Simulation summary

Task: estimate the HSE06 hybrid DFT result for an interstitial O2 molecule in amorphous In-Ga-Zn oxide (In:Ga:Zn = 2:1:3) (mean over sites beside voids, Fermi level at the conduction band minimum, against O2 gas) (remark: a learned potential made the glass; not checked against measurements, and a related check on crystals missed; without dispersion).
Answer: ΔE$_{f}$ (charge 0) 1.67 eV, ΔE$_{f}$ (charge -1) 0.93 eV and ΔE$_{f}$ (charge -2) 0.30 eV

Q: What does optB88-vdW//rev-vdW-DF2 give for CH3CO adsorbed on Ir(111) (remark: the same calculation in rev-vdW-DF2 missed its lab check)?
A: The formation energy referenced to gas-phase CH$_{4}$, H$_{2}$O and H$_{2}$ is 1.23 eV.

Q: What does RPBE//rev-vdW-DF2 give for CH2CCHCC adsorbed on Al/Ni-terminated NiAl(110) (remark: the same calculation in rev-vdW-DF2 missed its lab check)?
A: The energy of formation from CH$_{4}$(g) and H$_{2}$(g) is 8.57 eV.

Task: estimate the optB88-vdW//rev-vdW-DF2 result for CH$_{2}$C(C)OH(ads) on Cu(111) (remark: the same calculation in rev-vdW-DF2 missed its lab check).
Answer: formation energy referenced to gas-phase CH$_{4}$, H$_{2}$O and H$_{2}$ 5.07 eV